Computed values

## CHCHCHCHCHCHO adsorbed on Rh(111)
RPBE//rev-vdW-DF2 results
remark: the same calculation in rev-vdW-DF2 missed its lab check
formation energy relative to CH4(g), H2O(g) and H2(g): 7.96 eV